First-principles data

r²SCAN+rVV10 run on clean Cu(111), Mo atom (bonded to 5 Cl, and to 3 Cu of the surface) of intact adsorbed MoCl5, 1.14 nm⁻² coverage finished: d_min(Mo–Cl) = 2.30 Å, Mo-Cl bond length (max) = 2.53 Å, distance from Mo to the nearest surface Cu atom = 2.61 Å, longest adsorbate–surface Mo–Cu bond = 2.97 Å, height z (z = 0 at the top heavy atom of the adsorbate-free surface) = 2.3 Å
r²SCAN+rVV10 run on clean Al(111), Mo atom (in Cl4Mo; bonded to 4 Cl, and to 4 Al of the surface) of the adsorbed product of the step MoCl5 → MoCl4* + Cl*, 0.91 nm⁻² coverage (remark: the product may have lower forms) finished: d_min(Mo–Cl) = 2.42 Å, Mo-Cl bond length (max) = 2.47 Å, distance from Mo to the nearest surface Al atom = 2.58 Å, longest adsorbate–surface Mo–Al bond = 3.01 Å, height z (z = 0 at the top heavy atom of the adsorbate-free surface) = 2.1 Å